Formula, System, Functional, Remark, Core-level Hf 4f7/2 binding-energy shift (relative to the substrate's own line) [eV]
"OH-terminated m-HfO₂(-111) (terminal OH: 2.3 nm⁻², bridging OH: 2.3 nm⁻²)", "surface Hf atom (bonded to 6 O, and to N of the adsorbate; 1.8 Å below the adsorbate-free surface's top heavy atom) beside the adsorbed product of the step O-Hf(C5H5)(NMe2)2* + H2O → O-Hf(C5H5)(NMe2)(OH)* + HNMe2 (earlier: HfCp(NMe2)3 binds at O-H and loses NMe2 as HNMe2), surface concentration Γ = 0.76 nm⁻²", HSE06 ΔSCF on r2SCAN+rVV10 geometries, "its lab check passed, but had no case like this; the product may have lower forms; less sure for a transition metal in a compound", 0.05